Stillinger-Weber (force field) run on S2 W1, isolated sheet, +3% biaxial strain in its plane finished: ΔE vs. the undeformed cell = 23.10 meV per atom, avg. in-plane σ2D (tension > 0) = 4.077 N/m
PET-OMat-S (machine-learned potential) run on SiGe11 (P3m1), -0.75% uniaxial strain along [11-20] finished: ΔE vs. the undeformed cell = 0.506 meV per atom, uniaxial tensile stress (negative in compression) = -0.881 GPa
Stillinger-Weber (force field) run on ordered Hg0.5Zn0.5Se (R3m), +1% biaxial strain in the (0001) plane finished: ΔE vs. the undeformed cell = 1.756 meV per atom, average of the two in-plane principal stresses (tension taken as positive) = 1.104 GPa
SevenNet-0 (machine-learned potential) run on Cd3Hg3S4Se2 (Cm), -0.8% uniaxial strain along [100] finished: ΔE vs. the undeformed cell = 0.209 meV per atom, uniaxial tensile stress (negative in compression) = -0.299 GPa
PBE+D3(BJ) run on ordered In0.75Ga0.25Se (P3m1), +1% uniaxial strain along [11-20] finished: ΔE vs. the undeformed cell = 0.488 meV per atom, uniaxial tensile stress (negative in compression) = 0.579 GPa
MACE-MPA-0+D3(BJ) (machine-learned potential) run on MgSnN2 (P3m1), -1% biaxial strain in the (0001) plane finished: ΔE vs. the undeformed cell = 2.252 meV per atom, average of the two in-plane principal stresses (tension taken as positive) = -2.589 GPa
PBE run on CuPt-ordered GaP0.5As0.5, -1.5% biaxial strain in the (11-20) plane finished: ΔE vs. the undeformed cell = 5.063 meV per atom, average of the two in-plane principal stresses (tension taken as positive) = -2.387 GPa
PET-MAD-S 1.6+D3(BJ) (machine-learned potential) run on ordered Ga1.5Al0.5O3 (Cm), +1.6% uniaxial strain along [010] finished: ΔE vs. the undeformed cell = 2.318 meV per atom, uniaxial tensile stress (negative in compression) = 4.550 GPa